Calculated properties

DFT (r2SCAN) gives a calcium–fluorine defect pair (Ca_Zr–F_O) in monoclinic zirconium oxide (#14) (charge state -1, at the O site coordinated by 3 Zr at 2.05–2.16 Å) a Bader partial charge q on one zirconium atom lying 4.1 Å from the defect center of 2.64 e.
ωB97M-V/SMD//B3LYP-D4 with no outer waters gives the neutral complex [Sn(H3SiO4)(OH)(H2O)2] in water (seesaw, singlet, ligand bound by 1 O, protonated at O ×3; ligand, in any protonation state: silicate) a highest occupied MO energy of -9.251 eV, an ε_LUMO (orbital may be diffuse) of 0.670 eV, a solvation energy ΔE_solv in implicit solvent of -121.1 kJ mol⁻¹ and a magnitude of the dipole moment of 5.90 D.
HISS predicts that a Si dangling bond (backed by three Si) near the interface of Al2O3 on Si(001) (0.5 Å into the Si from interface 2, the lower (001) face of Si against Al2O3, total charge -1, reaction: Si-H + H in a bond of the channel → bare Si + H2) (remark: one path at one site in one model; the bonds that change differ from those named; the same calculation in HSE06 missed its lab check) has an Ea,fwd of 1.28 eV, an Ea,rev of 1.11 eV and an energy difference between final and initial states, E_f − Ei of 0.17 eV.
r2SCAN+rVV10 gives a parallel-plate capacitor of wurtzite-type Al0.67Sc0.33N(0001) with both Al(111) plates grounded (8 cation planes thick, ordered alloy with zigzag chains of the rarer cation, fcc Al strained to fit the film, abrupt single-domain model, polarized from bottom to top, with one N vacancy in the layer of cation plane 2 from the bottom, one per 55 Å², neutral cell) (remark: not checked against measurements; an electrode reconstructed) a distance from the vacancy to the nearest Sc atom after relaxation of 2.08 Å and a distance from the vacancy to the nearest Al atom after relaxation of 1.90 Å.